First-principles data

When an O atom (bonded to 3 Ga; 3.70 Å from the defect) at interstitial H (charge +1; as a hydroxyl; nearest metals Ga at 2.4 Å, Zn at 2.5 Å, Ga at 3.0 Å, Ga at 3.1 Å and Ga at 3.2 Å) in a-GaZnO (Ga:Zn = 5:1) is calculated with r2SCAN (remark: not checked against measurements; a learned potential made the glass; without the cell's charged background, about 0.2 eV higher per unit of positive charge; with the core hole its sign may differ), the initial-state chemical shift of the O 1s binding energy from its mean in the defect-free film is 0.94 eV and the initial-state O 1s core-level binding energy shift relative to the same atom in the defect-free structure is 0.28 eV.

When an O atom (bonded to 3 In and 1 Ga; 3.06 Å from the defect) at interstitial H (charge +1; as a hydroxyl; nearest metals Ga at 2.4 Å, In at 2.6 Å, Ga at 2.9 Å, In at 2.9 Å and In at 3.1 Å) in a-InGaO (In:Ga = 2:1) is calculated with r2SCAN (remark: not checked against measurements; a learned potential made the glass; without the cell's charged background, about 0.2 eV higher per unit of positive charge; with the core hole its sign may differ), the initial-state chemical shift of the O 1s binding energy from its mean in the defect-free film is 0.64 eV and the initial-state O 1s core-level binding energy shift relative to the same atom in the defect-free structure is 0.01 eV.

When an O atom (bonded to 2 In and 2 Zn; 3.15 Å from the defect) at an O vacancy (charge 0; the missing O was bonded to 3 In; nearest metals In at 1.3 Å, In at 1.7 Å, In at 3.4 Å, Zn at 3.5 Å and In at 3.5 Å) in a-InZnO (In:Zn = 2:1) is calculated with r2SCAN (remark: not checked against measurements; a learned potential made the glass; the structure isn't a minimum in HSE06; it may ionize in a larger cell; includes a lasting rearrangement of the glass; with the core hole its sign may differ), the initial-state chemical shift of the O 1s binding energy from its mean in the defect-free film is -0.24 eV and the initial-state O 1s core-level binding energy shift relative to the same atom in the defect-free structure is -0.41 eV.

When an O atom (neighbours Ga at 1.87 Å (which has 4 O), Zn at 1.91 Å (4 O), Zn at 2.02 Å (5 O); 2.56 Å from the defect) at an O vacancy with one H 2.5 Å away (charge -1; as H on metal; the missing O was bonded to 1 Ga and 3 Zn; the metals nearest to the vacant site are Ga at 1.6 Å, Zn at 1.6 Å, Zn at 1.7 Å, Zn at 2.5 Å and Ga at 3.2 Å) in a-GaZnO (Ga:Zn = 1:5) is calculated with r2SCAN (remark: not checked against measurements; a learned potential made the glass; metals trap two of the electrons, and in HSE06 such forms are almost never as stable as charge +1; without the cell's charged background, about 0.2 eV higher per unit of positive charge; with the core hole its sign may differ), the initial-state chemical shift of the O 1s binding energy from its mean in the defect-free film is -1.12 eV and the initial-state O 1s core-level binding energy shift relative to the same atom in the defect-free structure is -0.96 eV.